Simulation summary

Calculations on a neutral F vacancy (next to 3 Li and 1 Mn) in Li2MnF5 [C2/c] (32-atom cell) with r²SCAN+rVV10 yield a net magnetic moment of the simulation cell (spin only) of 1 μ_B and a highest spin magnetic moment among all atomic sites of 4.207 μ_B.
Calculations on neutral Ni on the Mg site (NiMg) in Mg6NiO8 [Fm-3m] (30-atom host supercell) with MS0 yield a net magnetic moment of the simulation cell (spin only) of 2 μ_B and a highest spin magnetic moment among all atomic sites of 1.686 μ_B.
With r²SCAN+D3(BJ), we obtain for Sc-site Mg (MgSc) in ScOF [Fddd] (sublattice concentration 1/8) a net magnetic moment of the simulation cell (spin only) of 1 μ_B and a highest spin magnetic moment among all atomic sites of 0.198 μ_B.
With PBEsol, we obtain for Mo substituting for Nb in LiSc2NbO6 [R3] (1 in 4) a net magnetic moment of the simulation cell (spin only) of 1 μ_B.